DFT results

* monoclinic RaLaCl4 (C2/c, no. 15): r2SCAN+rVV10 dip position in the reflection spectrum 450 nm, reflectance at the dip minimum 11 %
* Ba6Bi2NS (Fm-3m): r2SCAN+rVV10 Ba 5p electron count per atom (filled states) 6.0, centroid of the occupied Ba 5p PDOS (E_F = 0) -14.72 eV, Bi 6s electron count per atom (filled states) 1.9, centroid of the occupied Bi 6s PDOS (E_F = 0) -10.78 eV, Bi 6p electron count per atom (filled states) 4.7, centroid of the occupied Bi 6p PDOS (E_F = 0) -2.28 eV
* orthorhombic Pd3Ag (Pmm2, no. 25): DFT (r2SCAN) hyperbolic bandwidth 0.00 eV, average imaginary part of the interband relative permittivity (800–2500 nm) 40
* Ca4AuSnN2 (Amm2): DFT (r2SCAN) shear modulus 31.0 GPa, elastic modulus 78.4 GPa, lateral contraction ratio ν 0.27, calculated density 4.99 g/cm^3, incompressibility K 55.0 GPa, elastic anisotropy (universal index) 0.49
* rhombohedral Ba(PF6)Cl (R3m, no. 160): DFT (r2SCAN) in-plane (ab) electron effective mass 0.49 m0, electron effective mass along c 1.1 m0
* hexagonal Sc3Zr3RuBi2 (P-62m, no. 189), 99Ru Mössbauer spectroscopy: DFT (r2SCAN) isomeric shift of ruthenium referred to Ru metal 0.35 mm/s, Mössbauer quadrupole coupling of ruthenium 1.13 mm/s, EFG V_zz (Ru) 14.6 ×10²¹ V/m², EFG asymmetry (Ru) 0.00
* NiC2N4H2 (Pnnm): DFT (r2SCAN) saturation magnetic polarisation J_s 0.26 T
* tetragonal Ca2NiPt4Sn3 (P-4m2, no. 115): DFT (r2SCAN) perceptual lightness L* 80, a* (CIELAB colour) -1, b* (CIELAB color) 10, chroma (C*_ab) 10
* trigonal CuCrRuO6 (P-31c, no. 163): DFT (r2SCAN) incompressibility K 132 GPa
* monoclinic Fe2Rh6Pt (C2/m, no. 12): DFT (r2SCAN) total magnetic moment per atom 0.00 μB per atom
* orthorhombic Pt5AgZn6 (Cmmm, no. 65): DFT (r2SCAN) ħω_p (intraband, unscreened) 6.94 eV, smallest principal Drude plasma energy ħω_p 6.07 eV, lowest volume plasmon energy E_p 15.48 eV, −ε′/ε″ (633 nm) 0.58, solar absorptance of an opaque sample 33 %, daylight transmission at 10 nm thickness 35 %
* triclinic La4Co3CrO12 (P-1, no. 2): r2SCAN+U effective DOS N_v (T = 300 K) 1.6e+20 per cm³, splitting between the top valence band and the next same-spin band 0.13 eV, depth of the opposite-spin valence-band top below the VBM 0.76 eV
* Rb2B4O5(OH)4·H2O (P-1): r2SCAN shifted to the HSE06 gap direct absorption edge (α = 1 μm⁻¹) 7.42 eV, calculated energy difference ΔE (absorption onset minus band gap) 0.47 eV, direct absorption edge (α = 10 μm⁻¹) 9.01 eV, direct-transition absorption coefficient α(589 nm) 0.00 per μm, ideal solar cell efficiency for a 0.5 μm thick absorber with direct absorption only 0.0 %
* tetragonal Na2C2 (I41/acd, no. 142): DFT (r2SCAN) energy separation ΔE to the next valence band 0.07 eV
* monoclinic Tl3NpCl6 (P21/c, no. 14): r2SCAN+rVV10 shortest Np–Cl bond length 2.74 Å, shortest Tl–Cl bond length 3.08 Å
* monoclinic C6H7ClN4O2 (C2/c, no. 15): r2SCAN+rVV10 shortest C–H bond length 1.08 Å, shortest O–N bond length 1.23 Å, shortest C–N bond length 1.30 Å, minimum C–C interatomic distance 1.40 Å, shortest C–Cl bond length 1.72 Å